Computed values

## thermal ALD of TiSi2 with TiBr4 precursor followed by SiH3Cl co-reactant on TiSi2(021) (C49 phase, Si termination, a < c < b), doses: 10 Pa for 2 s then 100 Pa for 10 s, with 5 s purges
a mean-field microkinetic model on optB88-vdW//rev-vdW-DF2 (worse than guessing on published processes) results
remark: this model missed its lab check; some by-products' volatility is assumed; saturation is unsure, as dense layers rebuild the surface; self-limited growth
net areal density of Si atoms added per cycle at 300 °C: 1.1 atoms/nm²
net areal density of Ti atoms added per cycle at 300 °C: 0.55 atoms/nm²
net areal density of Si atoms added per cycle at 400 °C: 2.4 atoms/nm²
net areal density of Ti atoms added per cycle at 400 °C: 1.2 atoms/nm²

## thermal ALD cycle WCl6 → purge → Si2H6 → purge for WSi2 on Si-terminated WSi2(112) of the tetragonal phase, doses: 10 Pa for 2 s then 100 Pa for 10 s, with 5 s purges
a mean-field microkinetic model on RPBE//rev-vdW-DF2 (worse than guessing on published processes) results
remark: this model missed its lab check; some by-products' volatility is assumed; saturation is unsure, as dense layers rebuild the surface; no growth of WSi2; that may be false, as this functional puts deposition too far uphill
net areal density of Si atoms added per cycle at 200 °C: 0.00 atoms/nm²
net areal density of W atoms added per cycle at 200 °C: 0.00 atoms/nm²
net areal density of Si atoms added per cycle at 300 °C: -0.21 atoms/nm²
net areal density of W atoms added per cycle at 300 °C: -0.10 atoms/nm²

## thermal ALD growth of TaSi2 on silicon-terminated TaSi2(10-12) from cyclopentadienyltantalum tetracarbonyl followed by SiH3Cl, doses: 10 Pa for 2 s then 100 Pa for 10 s, with 5 s purges
a mean-field microkinetic model on RPBE//rev-vdW-DF2 (worse than guessing on published processes) results
remark: this model missed its lab check; the model has no sink for the precursor's carbon, so any that stays limits growth; saturation is unsure, as dense layers rebuild the surface; no growth of TaSi2; that may be false, as this functional puts deposition too far uphill
net areal density of Si atoms added per cycle at 100 °C: 0.00 atoms/nm²
net areal density of Ta atoms added per cycle at 100 °C: 0.00 atoms/nm²
net areal density of Si atoms added per cycle at 200 °C: 0.00 atoms/nm²
net areal density of Ta atoms added per cycle at 200 °C: 0.00 atoms/nm²
net areal density of Si atoms added per cycle at 300 °C: 0.00 atoms/nm²
net areal density of Ta atoms added per cycle at 300 °C: 0.00 atoms/nm²